DFT results

| Compound | Space group | Functional | Result | measured |
|---|---|---|---|---|
| SrLaCoRuO₆ | Pc | r²SCAN+U | largest spin moment within a sphere 2.59 μB; best other order less best altermagnet -6.7 meV per magnetic atom | - |
| TiMnCu₄Zn₂ | P4/mmm | r²SCAN | elastic constant (C11) 247 GPa; elastic constant (C12) 36.4 GPa; elastic constant (C13) 114 GPa; elastic constant (C33) 169 GPa; elastic constant (C44) 96.1 GPa; elastic constant (C66) 11.2 GPa | - |
| Cs₂MnSiS₄ | Fddd | r²SCAN+rVV10 | electron effective mass 3.80 m_e | - |
| C17H13BrClNO | P-1 | r²SCAN+rVV10 | volume 10.1 Å³/atom | - |
| La₂CuAu | Pmn2₁ | r²SCAN | colour CIELAB (L*) 80; colour CIELAB (a*) 2; colour CIELAB (b*) 11; colour CIELAB (C*) 11 | - |
| CaV(CO₃)₂ | R3̄ | r²SCAN+U | Curie Weiss temperature 1.0 K | - |
| Na₃LiPb₂O₆ | C2/m | r²SCAN | energy above hull 0.0 meV/atom; cohesive energy 3.81 eV/atom; density 6.51 g/cm³; formation energy with spin-orbit coupling -1.478 eV/atom | - |
| Mg5Au6Al | Immm | r²SCAN | absorption of a small sphere in water (400 to 700 nm) 7.2 μm²/μm³; absorption of a small sphere in water (700 to 1350 nm) 2.4 μm²/μm³ | - |
| Sr₂MnMoO₆ | P1 | r²SCAN+U | bulk over shear modulus 2.08; longitudinal sound speed 6.31 km/s; transverse sound speed 3.41 km/s; mean sound speed 3.81 km/s; Debye temperature 487 K; minimum lattice thermal conductivity 1.3 W/(m K) | - |
| Cs₂CrO₄ | Pnma | r²SCAN | distance to the next valence band 0.00 eV | - |
| Ag₅BiTe₆ | C2/m | r²SCAN+rVV10 | band centre from the Fermi level (filled shells, Te 5s) -11.26 eV; electrons per atom (filled shells, Te 5p) 4.5; band centre from the Fermi level (filled shells, Te 5p) -2.80 eV | - |
| BiIn₂SnTe₄ | P2/m | r²SCAN+rVV10 | states at the Fermi level per eV per atom of its element (Te 5s) 0.026; states at the Fermi level per eV per atom of its element (Te 5p) 0.30 | - |
| NpCl₄ | I4₁/amd | r²SCAN+U | energy above hull 7 meV/atom; density 4.77 g/cm³ | density 4.95 g/cm³ |
| Ba₂EuB₆O₁₂ | R3̄ | r²SCAN | distance to the next valence band of its spin 0.00 eV | - |
| MgSbS2I | C2/m | r²SCAN+rVV10 | energy above hull 32 meV/atom; cohesive energy 3.32 eV/atom; density 4.45 g/cm³; formation energy with spin-orbit coupling -0.866 eV/atom | - |
| AuO | P21/c | r²SCAN | energy above hull 11 meV/atom; cohesive energy 3.24 eV/atom; density 11.99 g/cm³; formation energy with spin-orbit coupling -0.119 eV/atom | - |